Calculated properties

- ordered In0.6Ga0.4As0.6Sb0.4 (Cm, no. 8), neutral indium on the antimony site (In(Sb)) (next to 3 Ga and 1 In), pure-element reservoirs, 30-atom supercell: WC (remark: doubtful: it includes the strain energy of another functional's geometry) defect formation enthalpy ΔHf 1.4 eV